Calculated properties

restructured bare β-Si3N4(0001) surface, one impact of a neutral 25 eV H atom, normal incidence, aimed 0.1 Å from the highest Si atom, along a line passing 0.10 Å from Si 0.6 Å below the top and 1.66 Å from N at the top, slab at 0 K | r2SCAN molecular dynamics (remark: the pseudopotentials make the closest collision's repulsion too low; one trajectory, not a mean) | kinetic energy of the atoms that stay (at the run's end, after 75 fs) 1.16 eV | gain in potential energy (at the run's end, after 75 fs) 1.33 eV | energy carried off by the damping that stands for the surrounding solid (at the run's end, after 75 fs) 0.35 eV
Si(111)-H (one H per top Si atom) with Br substituted for H at 7.8 nm⁻², one impact of a neutral 25 eV Ar atom, 0° incidence (along the normal), aimed 0.1 Å from the top Si atom, passing an Br 2.2 Å above the top at 0.10 Å and an Si at the top at 0.10 Å, slab temperature 0 K | r2SCAN molecular dynamics (remark: one trajectory, not a mean) | kinetic energy of the atoms that stay (at the run's end, after 468 fs) 2.52 eV | gain in potential energy (at the run's end, after 468 fs) 9.21 eV | energy carried off by the damping that stands for the surrounding solid (at the run's end, after 468 fs) 8.61 eV